| crystal | space group | system | functional | remark | result |
|---|---|---|---|---|---|
| copper zinc tin sulfide | P-42c | - | r2SCAN+SOC | The undoped crystal's own electrons and holes change the coefficient by 10 μV/K or more up to 10¹⁸ per cm³ at 600 K and up to 10¹⁹ at 900 K, and the second set's often at heavier doping and lower temperature too. Those values, of which some even have their sign reversed, hang on the gap, and on giving electrons and holes the same relaxation time. r2SCAN usually makes a gap too narrow. HSE06 gives these bands a gap of 1.28 eV | S_undoped(300 K) with DOS scattering -742 μV K⁻¹; S_undoped(600 K) with DOS scattering -354 μV K⁻¹; S_undoped(900 K) with DOS scattering -225 μV K⁻¹ |
| MgPdF6 | R-3 | - | r²SCAN | - | optical permittivity ε_opt 2.80; ε_ionic 2.22; index of refraction (n) 1.67; birefringence Δn 0.035; sub-bandgap reflectance 0.064; electronic polarisability 8.60 Å³ per formula unit |
| BaCo3O6 | C2/m | for T = 600 K | r2SCAN+U | - | median mean free path (MFP) of heat-conducting phonons 12 nm; median group velocity of heat-carrying phonons 4.2 km s⁻¹; median phonon lifetime (heat-carrying modes) 2.7 ps |
| KIn(C2O4)2·4H2O | I41/a | - | HSE | - | optical permittivity ε_opt 2.37; index of refraction (n) 1.54; birefringence Δn 0.001; sub-bandgap reflectance 0.045; electronic polarisability 19.9 Å³ per formula unit |